Be impurity in Ru-Al compound Ru2Al3 (I4/mmm) (Δμ_i ≤ 0 and vacancy E_f ≥ 0 as the only bounds on the rich limits, no limits from other compounds) was studied in optB86b-vdW on r2SCAN geometries (remark: the same calculation in r2SCAN missed its lab check), where its Q (V_Ru mechanism, equilibrium, Ru-rich, from the most stable site) equals 7.10 eV, its activation energy for Al-vacancy-mediated diffusion at equilibrium under Ru-rich conditions, referenced to the most stable site equals 2.76 eV, its activation energy for Ru-vacancy-mediated diffusion at equilibrium under Al-rich conditions, referenced to the most stable site equals 3.26 eV and its Q (V_Al mechanism, equilibrium, Al-rich, from the most stable site) equals 4.49 eV.